First-principles data

Formula & Symmetry & Functional & Remark & Mixing energy relative to YSc$_3$N$_4$ and YAl$_3$N$_4$ in the I4/mmm structure [meV atom⁻¹] \\
\hline
YScAl2N4 & I-4m2 & LDA & doubtful: the cell and its end members may not have kept one structure & 16.77 \\